## Al₂In₃P₅ [I4̄m2]
HSE06 hybrid DFT results
a-axis length: 5.716 Å
unit cell dimension b: 5.716 Å
cell length c: 28.68 Å
crystal density: 3.922 g/cm³
average nearest-neighbor distance: 2.463 Å
mean nearest-neighbour (NN) distance of aluminum for a coordination number of 4: 2.400 Å